Simulation summary

Q: What does RPBE//rev-vdW-DF2 give for the reaction N2* → 2 N* on Ru(0001) precovered with 11.8 F per nm² (1.02 nm² cell)?
A: The reverse activation barrier from the separately adsorbed products is 3.85 eV, the energy of the transition state relative to the gas-phase reactant is 4.34 eV and the energy of the transition state less that on the clean surface, both relative to the gas is 2.81 eV.

Q: What does RPBE//rev-vdW-DF2 give for the elementary step HCOOH* → CHOH* + O* on Cl-covered Mo(110) with 5.3 preadsorbed Cl atoms per nm² (1.12 nm² of surface per periodic cell) (remark: the barrier may be too high, as the path starts above the reactants' lowest state; the layer rearranges into a higher form than its reference, and a lower one may exist)?
A: The reverse activation barrier from the separately adsorbed products is 1.19 eV and the energy of the transition state less that on the clean surface, both relative to the gas is 0.59 eV.

Q: What does rev-vdW-DF2 give for dissociation of adsorbed H₂ into 2 adsorbed H atoms on Ir(111) at a F precoverage of 7.8 nm⁻² (1.03 nm² of surface per periodic cell) (remark: this method missed its lab check on clean surfaces' barriers)?
A: The reverse activation barrier from the separately adsorbed products is 0.27 eV and the energy of the transition state relative to the gas-phase reactant is -0.66 eV.

Q: What does optB88-vdW//rev-vdW-DF2 give for HI* → H* + I* on Si-terminated tetragonal MoSi₂(112) with 14.5 preadsorbed O atoms per nm² (1.24 nm² of surface per periodic cell) (remark: the same calculation in rev-vdW-DF2 missed its lab check on clean surfaces' barriers; the surface itself rearranges; the layer has a lower arrangement that the search missed; may include a further rebuilding of the surface; the products may have a lower form, or attract)?
A: The reverse activation barrier from the separately adsorbed products is 1.83 eV.

Task: estimate the rev-vdW-DF2 result for the reaction HCl* → Cl* + H* on Al-terminated θ-CuAl2(001) precovered with 9.6 Cl per nm² (1.46 nm² of surface per periodic cell) (remark: this method missed its lab check on clean surfaces' barriers; the surface itself rearranges; an adsorbed state may be short-lived; the layer has a lower arrangement that the search missed; may include a further rebuilding of the surface).
Answer: reverse activation barrier from the separately adsorbed products 1.61 eV

Q: What does RPBE//rev-vdW-DF2 give for HCl(ads) → Cl(ads) + H(ads) on Rh(111) with 4.0 Cl atoms per nm² preadsorbed (1.01 nm² of surface per periodic cell) (remark: the saddle is mainly another motion than the bond's breaking)?
A: The reverse activation barrier from the separately adsorbed products is 0.87 eV.

Q: What does RPBE//rev-vdW-DF2 give for the splitting of surface-bound Si₂Cl₆ into surface-bound SiCl₂SiCl₃ and Cl on the Ni/Si-terminated (111) face of NiSi already carrying 2.6 adsorbed silicon atoms per square nanometer (1.16 nm² of surface per periodic cell)?
A: The reverse activation barrier from the separately adsorbed products is 1.58 eV and the energy of the transition state relative to the gas-phase reactant is 1.16 eV.

Task: estimate the r2SCAN+rVV10//rev-vdW-DF2 result for the reaction SiCl* + H* → HCl* + Si* on Co/Si-terminated CoSi(100) precovered with 16.2 Si per nm² (1.17 nm² of surface per periodic cell) (remark: the same calculation in rev-vdW-DF2 missed its lab check on clean surfaces' barriers; the surface itself rearranges; the layer rearranges into a lower form than its reference; the barrier may be far too high, as the path may not begin at the reactant's lowest pose; the layer is metastable; the slab's lower magnetic state isn't used).
Answer: reverse activation barrier from the separately adsorbed products 1.16 eV

Task: estimate the rev-vdW-DF2 result for the reaction SiH3Cl* → SiH2Cl* + H* on Si-terminated C54-TiSi2(111) precovered with 17.6 Ti per nm² (1.36 nm² cell) (remark: this method missed its lab check on clean surfaces' barriers; the program warned about an electronic state; an adsorbed state may be short-lived; the path may rise further; only an estimate, as no saddle converged; a reactant or product has no intact minimum; further bonds break past the saddle).
Answer: reverse activation barrier from the separately adsorbed products 3.10 eV

Q: What does RPBE//rev-vdW-DF2 give for the reaction Sc(Cp)* → Sc(cyclo[CCHCHCHCH])* + H* on Al/Sc-terminated Al3Sc(111) precovered with 13.8 Al per nm² (1.16 nm² cell) (remark: the surface itself rearranges)?
A: The reverse activation barrier from the separately adsorbed products is 1.33 eV.

Q: What does r2SCAN+rVV10//rev-vdW-DF2 give for the reaction Co(CO)* → Co* + CO* on Si-terminated CoSi2(111) precovered with 2.7 Co per nm² (1.12 nm² of surface per periodic cell) (remark: the same calculation in rev-vdW-DF2 missed its lab check on clean surfaces' barriers; may include the slab's own magnetism; the program warned about an electronic state; only an estimate, as no saddle converged)?
A: The reverse activation barrier from the separately adsorbed products is 1.16 eV.